crystal; symmetry; system; method; remark; E_surf [J/m²]
monoclinic Gd2Fe3Ni7; C2/m, monoclinic; (013) face; DFT-r2SCAN; -; 1.98
LiIn3AlAs3Se2; Imm2; (001) surface; r2SCAN+rVV10; may be polar; 0.99
monoclinic Mg3HgCd2Sb12; C2, monoclinic; (201) face; r2SCAN+rVV10; -; 0.54
tetragonal MgHf3S6; I4_1/amd, tetragonal; (001) face; r2SCAN+rVV10; -; 0.56
rhombohedral La2YMg2; R-3m, rhombohedral; (01-15) face; DFT-r2SCAN; -; 0.88
trigonal Au3AsS3; P-3m1, trigonal; (0001) face; r2SCAN+rVV10; -; 0.15
orthorhombic HfVMo; Imma, orthorhombic; (110) face; DFT-r2SCAN; -; 2.68
cubic RhTe2; Pa-3, cubic; (110) face; r2SCAN+rVV10; -; 0.78
monoclinic Tl2PdAs2Se5; C2/c, monoclinic; (201) face; r2SCAN+rVV10; may be polar; 0.36
tetragonal AuBS2; I-42d, tetragonal; (114) face; DFT-r2SCAN; perhaps lowered by a distortion; 0.17
hexagonal AlNb3O6; P6_322, hexagonal; (11-22) face; DFT-r2SCAN; -; 1.83
orthorhombic TiTaO3N; P2_12_12_1, orthorhombic; (110) face; DFT-r2SCAN; -; 1.38